DFT results

Task: estimate the DFT-r2SCAN result for SrPd₂In intermetallic [P6₃/mmc, no. 194] (+0.5% [11-20] uniaxial strain).
Answer: strain averaged over the two transverse directions -0.182 %